the gas-phase protolysis TiHI3 + H2 → TiH2I2 + HI by ωB97X-D3(BJ) => bond length r(Ti–I) (reactant 1, reacting bond) 2.49 Å, Mayer's bond order for the reacting titanium-iodine bond in the first-listed reactant 1.28, atomic charge of Ti in the first reactant from Hirshfeld population analysis 0.24 e, H–H distance of the second reactant's reacting bond 0.76 Å, MBO(H–H) for the reacting bond in the second reactant 1.00
gas-phase ligand exchange between Ti(CH3)I3 and Al(CH3)3 to form Ti(CH3)2I2 and Al(CH3)2I by ωB97X-D3(BJ) => bond length r(Ti–I) (reactant 1, reacting bond) 2.51 Å, Mayer's bond order for the reacting titanium-iodine bond in the first-listed reactant 1.26, atomic charge of Ti in the first reactant from Hirshfeld population analysis 0.27 e, d(Al–C) of the reacting bond in the second reactant 1.96 Å, MBO of the reacting Al–C bond in reactant 2 1.05, Hirshfeld atomic charge q(Al) in the second reactant 0.59 e